Simulation summary

1. rhombohedral InAlN₂ (R3̄m, no. 166), -0.8% (112̄0) biaxial strain: DSH theoretical smallest direct gap 3.721 eV; vs measured: Al0.5In0.5N (alloy, wurtzite, P63mc): optical gap = 2.56 eV (film, sputtered on sapphire, degenerate n-type 10^20-10^21 cm-3, Burstein-Moss shifted)
2. Zr2InN (P63/mmc), -0.75% uniaxial strain along [0001]: BEEF-vdW volume 17.7 Å³/atom
3. VAgGa2 (P4/mmm): DFT-r2SCAN density 8.209 g/cm³, mean distance to the nearest neighbour 2.694 Å, lattice constant a 2.722 Å, lattice constant c 8.140 Å, mean distance from the Ga site to its 12 nearest neighbours 2.777 Å
4. orthorhombic Ta₂WCN₂ (Amm2, no. 38): OFR2 (remark: doubtful: it includes the strain energy of another functional's geometry) energy of formation -0.98 eV/atom
5. monoclinic In₂Al₂N₃As (Cm, no. 8): DFT (LDA) density of states within about 0.4 eV of the Fermi level 0.152 states/eV per atom
6. CsSrIrH6 (F-43m), on the lattice of CsBaIrH6: DFT-HSE06 theoretical smallest direct gap 4.223 eV
7. wurtzite SiC, -1.2% axial strain in the [11̄00] direction: Tersoff (force field) energy relative to the unstrained cell 2.125 meV/atom, uniaxial stress, positive in tension -5.483 GPa
8. triclinic PtGeSe₂Te₂ (P1̄, no. 2): DFT (LDA) (remark: doubtful: it includes the strain energy of another functional's geometry) energy of formation -0.19 eV/atom
9. monoclinic In₃AlN₂P₂ (Cm, no. 8): DFT-r2SCAN energy of formation -0.28 eV/atom
10. monoclinic Ga₂Al₂As₂PSb (P2, no. 3): DFT-r2SCAN energy of formation -0.45 eV/atom
11. tetragonal Sn₃Ge₅ (P4̄m2, no. 115): vdW-DF-C09 theoretical band gap 0.00 eV
12. tetragonal Hf₄GaSi (I422, no. 97): DFT-r2SCAN volume 19.1 Å³/atom